Computed values

unsupported 6-cation-layer HfO₂ (101) slab cleaved from the tetragonal P42/nmc phase, indexed on a 3.6 × 3.6 × 5.2 Å cell, with 2 H2O taken up on each face, doped with 1 La for Hf and 1 interstitial H per 45 Å² cell, dopants in the outermost cation layer at the face with the lower vacuum level before doping / LDA on r²SCAN+rVV10 geometries (remark: the same calculation in r2SCAN+rVV10 missed its lab check; includes the doped film's leaving its phase) / segregation energy from the film's middle (negative if favorable): -1.809 eV per La